{"formula": "amorphous Al2O3 with 7.2 OH groups/nm²", "case": "C atom (in a molecule with no bond to the surface; bonded to 2 C and S) of intact adsorbed PhSH, adsorption density 0.90 nm⁻²", "xc": "PBEsol ΔSCF on r2SCAN+rVV10 geometries", "remark": "its lab check passed, but had no case like this; one small patch, and a learned potential made the glass; the surface is metastable, as it has a lower form", "C 1s XPS peak position on a binding-energy scale zeroed at the adsorbate-free surface's vacuum level and calibrated with one measured line [eV]": 291.03}